Simulation summary

A W atom (in F5W; bonded to 5 F, and to N of the surface) of the adsorbed product of the step WF6 → WF5* + F* on clean (100) surface of TiN (surface concentration Γ = 0.86 nm⁻²) was studied in PBEsol ΔSCF on r2SCAN+rVV10 geometries (remark: not checked against measurements; the program warned about the relaxation's electronic state; the product may have lower forms; about the mean of a spin-split line; less sure for a transition metal in a compound), where its core-level W 4f7/2 binding-energy shift (relative to W bonded to 6 F in gaseous WF6, after adding the adsorbate-free surface's work function) equals -9.41 eV.